Crystal, Case, Method, Shortest nonbonded distance from adsorbate F to surface Mo [Å], Largest change in C-F bond length on adsorption [Å]
"octafluorocyclobutane adsorbed on Mo(110), with half a layer of O in threefold hollows (2×1)", "adsorbed without dissociation, 0.89/nm²", r2SCAN+rVV10, 3.05, 0.014